Compound, Case, Method, Remark, "Gibbs energy of the third transition state relative to the separated reactants (H transfer, 25 °C) [kJ/mol]", "Gibbs energy of the fourth transition state relative to the separated reactants (Si-N breaks, 25 °C) [kJ/mol]"
aqueous-phase scission of the silicon–nitrogen bond in SiF3-N(CH3)SiH3 (a molecular model for SiCN) by the OH⁻ ion, "3 additional explicit H₂O, etchant at 1 mol L⁻¹, associative reaction path", r²SCAN-D4/SMD//B3LYP-D4, "this method missed its lab check; in ωB97M-V/SMD it lies below a neighboring minimum, so is no barrier from that side", -36.2, -48.1